self-trapped-hole peroxide state (q = +2) in amorphous Ga2O3, on atoms within a few Å of an O site at the VBM, initial O–Ga bond lengths 1.87, 1.98 and 2.07 Å, EF at the CBM, relative to the pristine film by HISS (remark: a learned potential made the glass; not checked against measurements, and a related check on crystals missed; one site in one model) => formation energy (charge +2) 5.27 eV
adsorbed CH3O on Ru(10-11) by optB88-vdW//rev-vdW-DF2 (remark: the same calculation in rev-vdW-DF2 missed its lab check) => formation energy (against CH4(g), H2O(g) and H2(g)) 0.01 eV
CH3C(CH)CH3 adsorbed on Ir(111) by optB88-vdW//rev-vdW-DF2 (remark: the same calculation in rev-vdW-DF2 missed its lab check; some starts fell apart, so it may be short-lived) => formation energy (against CH4(g) and H2(g)) 2.31 eV
cyclo[CH(SiI)CHCHCHCH] on Ru/Si-terminated CsCl-type RuSi(110) by rev-vdW-DF2 (remark: this method missed its lab check) => formation energy (against HI(g), SiH4(g), CH4(g) and H2(g)) 3.03 eV
CHCHO adsorbed on Mo(111) by RPBE//rev-vdW-DF2 (remark: the same calculation in rev-vdW-DF2 missed its lab check) => formation energy (against CH4(g), H2O(g) and H2(g)) 1.86 eV
PH adsorbed on Co(0001) by rev-vdW-DF2 (remark: this method missed its lab check) => formation energy (against PH3(g) and H2(g)) -1.51 eV
Mo(NH)Cl4 on Mo/N-terminated β-Mo2N(001) by r2SCAN+rVV10//rev-vdW-DF2 (remark: the same calculation in rev-vdW-DF2 missed its lab check; some starts fell apart, so it may be short-lived) => formation energy (against Mo(s), HCl(g), NH3(g) and H2(g)) -7.25 eV
SiClI2 bound to the silicon-terminated (10-11) face of hexagonal-phase MoSi2 by RPBE//rev-vdW-DF2 (remark: the same calculation in rev-vdW-DF2 missed its lab check; the surface itself rearranges; some starts fell apart, so it may be short-lived) => formation energy (against HCl(g), SiH4(g), HI(g) and H2(g)) -1.88 eV
OH on Si/Ti-terminated Ti5Si3(0001) by rev-vdW-DF2 (remark: this method missed its lab check; the program warned about an electronic state) => formation energy (against H2O(g) and H2(g)) -2.38 eV
an interstitial N2 molecule in amorphous In-Ga-Zn oxide (In:Ga:Zn = 3:1:2), mean over sites beside voids, Fermi level at the conduction band minimum, against N2 gas by DD-PBE0 (remark: a learned potential made the glass; not checked against measurements; without dispersion) => formation energy (charge 0) 1.39 eV
N_O defect in a-In-Ga-Zn-O with a cation ratio of In:Ga:Zn = 5:1:6, O site with d(O–Zn) = 2.02, 2.24 Å and d(O–In) = 2.14, 2.36 Å in the defect-free cell, εF at CBM, μ = ½E(N2) and ½E(O2) by HSE06 (remark: a learned potential made the glass; not checked against measurements, and a related check on crystals missed; a single hole may be bound too weakly; one site in one model) => formation energy (charge 0) 4.67 eV
CHCHCHC* on N-precovered Rh(111), 4.0 N nm⁻², A = 1.01 nm² by RPBE//rev-vdW-DF2 (remark: the same calculation in rev-vdW-DF2 missed its lab check on clean surfaces; the layer rearranges into a higher form than its reference, and a lower one may exist) => formation energy (against CH4(g) and H2(g)) 5.83 eV, change in adsorption energy from the clean surface (positive if weaker) 0.57 eV
molecular O2 at an interstitial site in a-In-Zn-O (In:Zn atomic ratio 1:1), at a site beside a void where it rests at charge 0 as a triplet O2 molecule, with O bonded to In at 2.60 Å, and O bonded to Zn at 2.29 Å, Zn at 2.40 Å, Fermi level at the conduction band minimum, against O2 gas by HISS (remark: a learned potential made the glass; not checked against measurements, and a related check on crystals missed; without dispersion; one site in one model; includes a lasting rearrangement of the glass) => formation energy (charge -1) 0.44 eV
interstitial hydrogen near the interface between amorphous Al2O3 and the underlying amorphous InGa3Zn2O8, host a-InGa3Zn2O8, depth from interface 1: 0.9 Å, bonded neighbors: 1 O at q = +1, 1 Ga and 1 Zn at q = -1, Fermi level: VBM of a-InGa3Zn2O8, reservoir: H2 molecules by HSE06 (remark: one site in one model; not checked against measurements) => formation energy (charge +1) -3.39 eV
CH3CHC adsorbed on Pt(111) by RPBE//rev-vdW-DF2 (remark: the same calculation in rev-vdW-DF2 missed its lab check) => formation energy (against CH4(g) and H2(g)) 3.06 eV
adsorbed CH3CH(CH2)OH on Ni(111) by optB88-vdW//rev-vdW-DF2 (remark: the same calculation in rev-vdW-DF2 missed its lab check) => formation energy (against CH4(g), H2O(g) and H2(g)) 2.02 eV
F on O's site in amorphous InGaZnO4 of low density (5.53 g/cm³), at an O site originally bonded to Ga at 1.87 Å, In at 2.11 Å, In at 2.24 Å, In at 2.42 Å, Fermi level at the conduction band minimum, against ½F2 and ½O2 by r2SCAN (remark: a learned potential made the glass; not checked against measurements; one site in one model; includes a lasting rearrangement of the glass) => formation energy (charge +1) -1.02 eV, formation energy (charge -1) 1.22 eV
CH3CNCH2* on the Ni-terminated δ-Ni2Si(100) surface (axes b < a < c) by optB88-vdW//rev-vdW-DF2 (remark: the same calculation in rev-vdW-DF2 missed its lab check) => formation energy (against CH4(g), NH3(g) and H2(g)) 3.19 eV
TaH2Cp adsorbed on N-terminated ε-TaN(10-11) by rev-vdW-DF2 (remark: this method missed its lab check) => formation energy (against Ta(s), CH4(g) and H2(g)) 2.11 eV
interstitial H near the interface of nitrided SiO2 on the polar faces of 4H-SiC, 1.2 Å into the amorphous SiO2 from interface 2, the C face, (000-1), of 4H-SiC against nitrided SiO2, bonded to 1 N at charge +1, bonded to 1 O at charge -1, Fermi level at the VBM of 4H-SiC, against H2 molecules by HISS (remark: one site in one model; its depth differs with its charge; not checked against measurements) => formation energy (charge +1) -1.95 eV
F_O defect in a-In-Ga-Zn-O with a cation ratio of In:Ga:Zn = 2:3:1, in place of an O atom that was bonded to Ga at 1.87 and 2.04 Å and In at 2.26 and 2.41 Å, Fermi level at the bottom of the conduction band, with 1/2 F2 and 1/2 O2 as references by DD-PBE0 (remark: a learned potential made the glass; not checked against measurements; one site in one model; may include the glass's own relaxation) => formation energy (charge +1) -0.23 eV, formation energy (charge -1) 0.66 eV
CH3CO adsorbed on Co/Si-terminated CoSi2(110) by RPBE//rev-vdW-DF2 (remark: the same calculation in rev-vdW-DF2 missed its lab check) => formation energy (against CH4(g), H2O(g) and H2(g)) 2.34 eV
nitrogen adatom on the (110) face of CoAl with both aluminum and cobalt in the terminating layer by rev-vdW-DF2 (remark: this method missed its lab check) => formation energy (against NH3(g) and H2(g)) 0.05 eV
interstitial oxygen in amorphous indium gallium oxide (In:Ga = 1:2), peroxide configuration when the defect charge is 0, one O coordinated to Ga at 1.91 and 1.94 Å, the other to Ga at 1.99 and 2.03 Å, Fermi energy at the conduction band edge, relative to ½O2 by HSE06 (remark: a learned potential made the glass; not checked against measurements, and a related check on crystals missed; a single hole may be bound too weakly; one site in one model) => formation energy (charge -1) 0.52 eV
interstitial hydrogen in amorphous indium gallium oxide (In:Ga = 1:1), mean over 5 sites with 2 In around the hydroxyl's O, Fermi level at the conduction band minimum, against ½H2 by HSE06 (remark: a learned potential made the glass; not checked against measurements) => formation energy (charge +1) -0.93 eV
Ti(N(CH3)2)3(NH2)Cp adsorbed on N/Ti-terminated TiN(100) by r2SCAN+rVV10//rev-vdW-DF2 (remark: the same calculation in rev-vdW-DF2 missed its lab check; some starts fell apart, so it may be short-lived) => formation energy (against Ti(s), CH4(g), NH3(g) and H2(g)) 8.47 eV
F_O defect in a-In-Ga-Zn-O with a cation ratio of In:Ga:Zn = 1:1:4, n-type limit (EF at the CBM), ½F2 and ½O2 reservoirs, O site with pre-defect bonds Zn–O 1.87, 1.92, 1.93 Å and In–O 2.24 Å by r2SCAN (remark: a learned potential made the glass; not checked against measurements; one site in one model) => formation energy (charge +1) -0.80 eV
F_O defect in a-In-Ga-Zn-O with a cation ratio of In:Ga:Zn = 2:1:2, site mean, EF set to the CBM, μ values = ½E(F2) and ½E(O2) by HSE06 (remark: a learned potential made the glass; not checked against measurements; some sites trap no further electrons; some of its traps are shallow in r2SCAN, and may ionise in a larger cell) => formation energy (charge -1) 0.82 eV
interstitial N2 molecule in amorphous In-Ga-Zn oxide (In:Ga:Zn = 1:3:2), site: beside a void, form at q = 0: N2 molecule, metal bonds: none on either N, EC − EF = 0 eV, reference: N2(g) by HISS (remark: a learned potential made the glass; not checked against measurements; without dispersion; one site in one model) => formation energy (charge 0) 1.45 eV
O vacancy near the amorphous-Al2O3/bixbyite-In2O3(001) interface, 1.9 Å into the amorphous Al2O3 from interface 1, at a site bonded to 3 Al, Fermi level at the VBM of bixbyite In2O3, against O2 molecules by r2SCAN (remark: one site in one model; includes a wider rearrangement of the stack; not converged with the cell's size; a lower structure may be missing; not checked against measurements) => formation energy (charge +2) -1.03 eV
one added water molecule (whole or as two hydroxyls) in amorphous In-Ga oxide (In:Ga = 1:5), at a site beside a void where it rests at charge 0 as two hydroxyls, with O bonded to Ga at 1.88 Å, Ga at 1.90 Å, and O bonded to Ga at 1.96 Å, Ga at 2.10 Å, Fermi level at the conduction band minimum, against water vapour by HISS (remark: a learned potential made the glass; not checked against measurements, and a related check on crystals missed; without dispersion; one site in one model) => formation energy (charge 0) -0.99 eV
an O vacancy holding one H in amorphous In-Ga-Zn oxide (In:Ga:Zn = 4:1:1), mean over sites, Fermi level at the conduction band minimum, against ½O2 and ½H2 by HSE06 (remark: a learned potential made the glass; not checked against measurements; some of its traps are shallow in r2SCAN, and may ionise in a larger cell) => formation energy (charge -1) 4.89 eV